## Nb2RuIr [P4/mmm]
r²SCAN results
Nb-4d N(EF) per eV per Nb atom: 1.15
Ru-4d N(EF) per eV per Ru atom: 0.81
Ir-5d N(EF) per eV per Ir atom: 0.54

## Ho2NiGe6 [Amm2]
r²SCAN results
ρ × λ (worst axis): 60.0 ×10⁻¹⁶ Ω m²

## SrAmVO4 [I4mm]
r2SCAN+U results
mean atomic volume: 13.1 Å^3/atom

## Ba3CaU2S9 [P-3m1]
r2SCAN+rVV10 results
NN U–S separation: 2.52 Å
NN Ca–S separation: 2.66 Å
NN Ba–S separation: 3.56 Å

## Sr3EuCl8 [I4/mmm]
r2SCAN+rVV10 results
Vzz(Eu): 0.00 ×10²¹ V/m²
Vzz(Cl): 0.24 ×10²¹ V/m²
electric field gradient asymmetry η at the chlorine nucleus: 0.08
magnitude of CQ(Cl): 0.469 MHz
highest-frequency Cl NQR line: 0.235 MHz

## AcZrSbO6 [P-31c]
r²SCAN results
energy above the ground-state hull: 35 meV per atom
cohesive energy (E_coh): 6.14 eV per atom
crystal density: 6.51 g/cm3
E_form (SOC): -2.937 eV per atom

## Sc5Mg4Ti [P4/mmm]
r²SCAN results
Sc 3d orbital occupancy per atom: 2.0
centroid of the occupied Sc 3d PDOS (EF = 0): -0.99 eV
Ti 3d orbital occupancy per atom: 3.0
centroid of the occupied Ti 3d PDOS (EF = 0): -0.88 eV

## SrNiGa6 [P4/mmm]
r²SCAN results
Sr-4d N(EF) per eV per Sr atom: 0.24
Ni-3d N(EF) per eV per Ni atom: 0.24
Ga-4s N(EF) per eV per Ga atom: 0.036
Ga-4p N(EF) per eV per Ga atom: 0.20